Simulation summary

1. Ga$_{3}$Nb$_{4}$Ta [I4/mcm], (101) surface plane, 11.3 Å thick film: GGA-PBEsol γ$_{surf}$ 2.4 J/m²
2. Al$_{2}$Ti$_{3}$W$_{3}$ [R32], (10$\bar{1}$0) surface plane, 10.2 Å thick film: HSEsol (remark: doubtful: it includes the strain energy of another functional's geometry) γ$_{surf}$ 2.6 J/m²
3. AuBa$_{2}$La [P4mm], (110) surface plane, 13.8 Å thick film: HSEsol+SOC (remark: doubtful: it includes the strain energy of another functional's geometry) γ$_{surf}$ 0.5 J/m²
4. Pb$_{3}$Se$_{2}$SnTe$_{2}$ [Cm], (010) surface plane, 11.0 Å thick film: HSE γ$_{surf}$ 0.3 J/m²
5. AuBiSn [F$\bar{4}$3m], (110) surface plane, 7.2 Å thick film: vdW-DF-C09 γ$_{surf}$ 0.7 J/m²
6. BiCuF$_{2}$S [Cmcm], (110) surface plane, 14.7 Å thick film: HSE γ$_{surf}$ 0.2 J/m²
7. Ti4Ru [R-3m], (10-10) surface, 8.9 Å film: PET-MAD-S 1.6 (machine-learned potential) γ$_{surf}$ 2.5 J/m²
8. NbPRu [Pnma], (001) surface plane, 10.7 Å thick film: HSEsol (remark: doubtful: it includes the strain energy of another functional's geometry) γ$_{surf}$ 3.2 J/m²
9. AuSiY [P6$_{3}$mc], (11$\bar{2}$0) surface plane, 8.5 Å thick film: r2SCAN+D3(BJ)-ATM+SOC (remark: doubtful) γ$_{surf}$ 1.7 J/m²
10. CV$_{3}$ [Pmmn], (100) surface plane, 6.2 Å thick film: GGA-PBEsol γ$_{surf}$ 2.9 J/m²
11. As$_{4}$GaIn$_{3}$ [P3m1], (11$\bar{2}$0) surface plane, 4.2 Å thick film: r²SCAN γ$_{surf}$ 0.4 J/m²
12. Ge$_{2}$YZn$_{2}$ [Cmcm], (001) surface plane, 7.9 Å thick film: PET-MAD-S 1.6 (machine-learned potential) γ$_{surf}$ 1.1 J/m²